Calculated properties

[PBEsol ΔSCF on r2SCAN+rVV10 geometries] bare Mo(110), surface Mo atom (bonded to 10 Mo, and to Br of the adsorbate; level with the adsorbate-free surface's top heavy atom; one of 4 alike) beside reacted TiBr4 (split into Br2Ti (on Mo) and 2 × Br (on Mo)), coverage 0.89 per nm² (remark: its lab check passed, but had no case like this; other products may be lower): BE(Mo 3d5/2) relative to the Fermi edge with single-line experimental calibration = 227.71 eV, Mo 3d5/2 relative binding energy (substrate line set to zero) = -0.18 eV